Simulation summary

## an extra In atom in amorphous SiO2 of low density, Fermi level at mid-gap
DD-PBE0 on r²SCAN geometries results
remark: not checked against measurements; the glass is a bond-switching model
energetically favored charge state: 1 e

## an extra Ba atom in amorphous SiO2, Fermi level at mid-gap
DD-PBE0 on r²SCAN geometries results
remark: not checked against measurements; a learned potential made the glass
energetically favored charge state: 2 e

## interstitially incorporated Y in amorphous SiO$_{2}$, E$_{F}$ = E$_{CBM}$ − E$_{g}$/2
PBEsol on r²SCAN geometries results
remark: not checked against measurements; a learned potential made the glass
energetically favored charge state: 1 e

## an extra Na atom in amorphous Zn2SiO4, Fermi level at mid-gap
HSE06 on r²SCAN geometries results
remark: not checked against measurements; a learned potential made the glass
energetically favored charge state: 1 e

## interstitially incorporated Ga in amorphous Si$_{3}$N$_{4}$, E$_{F}$ = E$_{CBM}$ − E$_{g}$/2
r2SCAN results
remark: not checked against measurements; a learned potential made the glass; the guest binds to a flaw of the glass in some cells
energetically favored charge state: 1 e

## interstitially incorporated Sb in amorphous Si$_{2}$N$_{2}$O, E$_{F}$ = E$_{CBM}$ − E$_{g}$/2
r2SCAN results
remark: not checked against measurements; a learned potential made the glass; the guest binds to a flaw of the glass in some cells
energetically favored charge state: 0.00 e

## interstitially incorporated Cs in amorphous SiO$_{2}$, E$_{F}$ = E$_{CBM}$ − E$_{g}$/2
r2SCAN results
remark: not checked against measurements; a learned potential made the glass
energetically favored charge state: 1 e

## interstitially incorporated Na in amorphous Si$_{2}$N$_{2}$O, E$_{F}$ = E$_{CBM}$ − E$_{g}$/2
PBEsol on r²SCAN geometries results
remark: not checked against measurements; a learned potential made the glass; the guest binds to a flaw of the glass in some cells
energetically favored charge state: 1 e